Formula	Space group	System	Functional	Remark	²⁹Si isotropic hf coupling (Axx + Ayy + Azz)/3 [MHz]	Silicon-29 dipolar hyperfine coupling constant (A∥ − A_iso)/2 [MHz]
4H-SiC	P63mc	C on Si's site next to P on Si's site, 4H polytype, charge 0, spin 1/2, on the quasi-cubic site of Si and the quasi-cubic site of Si, about C1 symmetry, nucleus: Si with 4 C at 1.88 to 1.90 Å, 2.68 Å from the atom with the most spin	PBEsol on HSE06 geometries	this charge is never the stable one; the isotropic part lacks core polarization	-31.0	-2.07
diamond cubic silicon	#227	(Te_Si–Sn_Si) defect complex, charge +1, spin 1/2, about C3v symmetry, nucleus: Si with 4 Si at 2.35 to 2.36 Å, 4.47 Å from the atom with the most spin, mean of 3 alike	PBEsol on HSE06 geometries	probably depends on the cell's size; the isotropic part lacks core polarization	-19.6	0.07